Formula, Case, Functional, Remark, net Mo loading per cycle at T = 200 °C [atoms/nm²], net Mo loading per cycle at T = 300 °C [atoms/nm²]
thermal ALD growth of molybdenum on the Mo(111) surface from sequential pulses of Mo((CH3)3CN)2(N(CH3)2)2 and then HCOOH, "doses: 10 Pa for 2 s then 100 Pa for 10 s, with 5 s purges", a mean-field microkinetic model on RPBE//rev-vdW-DF2 (worse than guessing on published processes), "this model missed its lab check; the model has no sink for the precursor's carbon, so any that stays limits growth; saturation is unsure, as dense layers rebuild the surface; no growth of Mo, with solid Mo2C favoured; that may be false, as this functional puts deposition too far uphill", 0.00, 0.00